| Compound | Space group | System | Method | Remark | Result |
|---|---|---|---|---|---|
| CuTaO3 | C2/m | - | DFT-r2SCAN | - | ε(0) 13 |
| BaAu2Ga2 | I4/mmm | - | SevenNet-0 (machine-learned potential) | without LO-TO splitting | highest optical phonon frequency at Γ 125 cm^-1 |
| YCuSnS3 | P2_1/m | - | DFT (LDA) | doubtful: it includes the strain energy of another functional's geometry | formation energy per atom -1.2 eV/atom |
| AlBiO3 | C2/m | - | SevenNet-0 (machine-learned potential) | without LO-TO splitting | highest optical phonon frequency at Γ 605 cm^-1 |
| MgY4Se7 | Cm | +2% uniaxial deformation along [010] | DFT-PBEsol | - | lattice constant a 12.93 angstrom; b lattice parameter 3.998 angstrom; unit cell dimension c 11.81 angstrom; ρ_calc 5.262 g/cm^3; average nearest-neighbour interatomic distance 2.766 angstrom; minimum first-shell coordination distance d_min of Mg 2.657 angstrom |
| YSn2N3 | P-3m1 | - | DFT-r2SCAN | doubtful | formation energy per atom -0.2 eV/atom |
| AuB3 | P-6m2 | same cell size and shape as IrB3 | DFT-PBEsol | - | ρ(300 K) 9 μΩ cm |
| Y6BiO12 | R-3 | - | DFT (LDA) | - | density of states N(E) averaged over approximately EF ± 0.4 eV 0.550 states/eV per atom |